First-principles data

We ran B3LYP-D4/C-PCM on the intermediate in the aqueous cleavage of the Si-O bond of Si(C(CH3)3)(CH3)2-OSiH3 (a cluster model of a silylated oxide or low-k film) by F⁻ (3 further explicit waters, etchant at 1 mol/L, associative path; at this point: adduct) and found that its internuclear distance of the scissile Si–O bond to the leaving group is 1.863 Å, its silicon–fluorine distance in the new bond is 1.922 Å and its ∠(new ligand–central atom–leaving group) is 169 °.
When the second saddle point for aqueous scission of the Si-O bond in Si(CH₃)(OH)₂-OSiH₃ by the HF₂⁻ anion (low-k SiCOH cluster model) (2 further explicit waters, etchant at 1 mol/L, associative path; at this point: Si-O breaks and H transfer) is calculated with B3LYP-D4/C-PCM, the internuclear distance of the scissile Si–O bond to the leaving group is 1.977 Å and the magnitude of the imaginary frequency ν‡ is 118 cm^-1.
We ran B3LYP-D4/C-PCM on the 2nd intermediate of water, aided by H₃PO₄, cleaving the Si–O bond of SiF₃–OSi(OH)F₂ (cluster model, SiO₂) in aqueous solution (3 further explicit waters, etchant at 1 mol/L, associative path; at this point: adduct) and found that its internuclear distance of the scissile Si–O bond to the leaving group is 1.667 Å.
When the second intermediate in the aqueous cleavage of the Si-O bond of Si(CH3)(OH)2-OSiH3 (a cluster model of a low-k organosilicate) by HF (4 further explicit waters, etchant at 1 mol/L, associative path; at this point: adduct) is calculated with B3LYP-D4/C-PCM, the internuclear distance of the scissile Si–O bond to the leaving group is 1.985 Å, the silicon–fluorine distance in the new bond is 1.704 Å and the ∠(new ligand–central atom–leaving group) is 173 °.
We ran B3LYP-D4/C-PCM on the fourth transition state in the aqueous cleavage of the Si-O bond of Si(NH2)3-OSiH3 (a cluster model of silicon oxynitride) by H3PO4 with H3O⁺ (3 further explicit waters, etchant at 1 mol/L, its parts already together, associative path; at this point: Si-O breaks and H transfer) and found that its internuclear distance of the scissile Si–O bond to the leaving group is 2.528 Å and its magnitude of the imaginary frequency ν‡ is 102 cm^-1.
We ran B3LYP-D4/C-PCM on the first intermediate in the aqueous cleavage of the Si-O bond of Si(OSi(OH)3)2(OH)-OSi(OH)3 (a cluster model of SiO2) by H3PO4 (3 further explicit waters, etchant at 1 mol/L, associative path; at this point: adduct) and found that its internuclear distance of the scissile Si–O bond to the leaving group is 1.664 Å.
When the intermediate in the aqueous cleavage of the Si-O bond of Si(CH=CH2)(CH3)2-OSiH3 (a cluster model of a silylated oxide or low-k film) by HF (3 further explicit waters, etchant at 1 mol/L, associative path; at this point: adduct) is calculated with B3LYP-D4/C-PCM, the internuclear distance of the scissile Si–O bond to the leaving group is 1.827 Å, the silicon–fluorine distance in the new bond is 1.947 Å and the ∠(new ligand–central atom–leaving group) is 172 °.
We ran B3LYP-D4/C-PCM on the first intermediate in the aqueous cleavage of the Si-O bond of Si(OSi(OH)3)F2-OSi(OH)3 (a cluster model of SiO2) by HF2⁻ (3 further explicit waters, etchant at 1 mol/L, associative path; at this point: adduct) and found that its internuclear distance of the scissile Si–O bond to the leaving group is 1.656 Å.